First-principles data

When a (112̄0) slab of ordered Mg₀.₂Cd₀.₈S₀.₄Te₀.₆ [R3m, no. 160] (film 6.6 angstroms in thickness) is calculated with PET-OMAD-S+D3(BJ) (machine-learned potential), the surface energy is 0.5 J m-2.
We ran r²SCAN+D3(BJ)-ATM on a (101) slab of cuprous oxide [P4₃2₁2, no. 96] (film 10.5 angstroms in thickness) (remark: doubtful: the cells may differ in a second way, such as a distortion that only some of them made, so their differences needn't come from the stated change) and found that its surface energy is 0.5 J m-2.
When a (101) slab of Sc₈InS₄ [I4/m, no. 87] (film 10.3 angstroms in thickness) is calculated with PBEsol, the surface energy is 1.4 J m-2.
When the (010) surface of YWN3 [Pmc21] (5.9 Å film) is calculated with PBEsol, the surface energy is 0.9 J m-2.
We ran HSE06 on a (101) slab of AgCuGa₄ [P4/mmm, no. 123] (film 13.7 angstroms in thickness) (remark: doubtful: it includes the strain energy of another functional's geometry) and found that its surface energy is 0.8 J m-2.
We ran PBEsol on a (100) slab of SrLaGe₄ [I4̄m2, no. 119] (film 4.5 angstroms in thickness) and found that its surface energy is 0.9 J m-2.
We ran PET-MAD-S 1.6 (machine-learned potential) on a (101) slab of HgGa₂Po₄ [I4̄2m, no. 121] (film 16.5 angstroms in thickness) and found that its surface energy is 0.4 J m-2.
We ran vdW-DF3-opt2 on a (100) slab of La₂Sc₂BiSb [I4mm, no. 107] (film 6.8 angstroms in thickness) (remark: doubtful: it includes the strain energy of another functional's geometry) and found that its surface energy is 1.1 J m-2.